* Fe2Ni2Al [R-3m]: DFT (PBEsol) V/N 11.2 Å³/atom
* PtAu [P4/nmm]: optB88-vdW average DOS within approximately ±0.2 eV of the Fermi level 0.984 states/eV per atom, Fermi-surface average of vF 3.712 10⁵ m/s